crystal & case & theory & remark & result \\
\hline
tetragonal P42/nmc ZrO$_2$ with Y and Mo substituting 12.5% and 6.25% of the cations, respectively & 0 GPa, Zr$_{26}$Y$_4$Mo$_2$O$_{64}$ quasirandom supercell, single configuration & r2SCAN+rVV10 & this method missed its lab check; the tetragonal cell is distorted, and is tetragonal only on average & ε$_r$^S (static, mean) 34.3; lowest principal clamped static permittivity ε^S 23.7; intermediate principal value of the clamped static dielectric tensor 36.7; maximum principal value of the clamped static dielectric tensor (constant strain) 42.5 \\
bare W(110) & reaction MoOF4 → MoOF3* + F* at a full inhibitor layer of acetic acid (bound by AcOH → C2H3O2* + ½ H2; 7.4 per nm²), 1.48 nm² cell, gas at 10 Pa & transition-state theory on rev-vdW-DF2//r2SCAN+rVV10 & not checked against measurements; an unconfirmed saddle; each molecule is taken to wait as the bound ion; its electronic state is in doubt; the inhibitors move aside, over an unknown barrier; the top may be a constrained point on the way into the layer; with estimated vibrations & log10(k_−1/s⁻¹) for the reverse step at 400 °C 0.6 \\
electron-impact dissociative attachment of MoCl$_2$Br$_3$ gas forming MoClBr$_3$ and Cl⁻ & - & PBE0-D3(BJ)//ωB97X-D3(BJ) & not checked against measurements & thermochemical reaction threshold ΔE(0 K) -1.68 eV \\
monoclinic hafnia & vacancy-F pair (v$_{\mathrm{O}}$–F$_{\mathrm{O}}$), 4-fold Hf-coordinated O site (mean distance 2.20 Å) and 3-fold Hf-coordinated O site (mean distance 2.08 Å), total magnetic moment 1 μB for q = +2 and 0 μB for q = +1, metastable configuration for q = +2 & HISS + one-dimensional multiphonon theory with HSE06 coupling & the pair isn't bound at some charges; other routes probably dominate; such values missed their lab check badly, and real capture can be far faster & direct nonradiative multiphonon electron capture cross section at room temperature, initial charge state +2 6.1e-19 cm² \\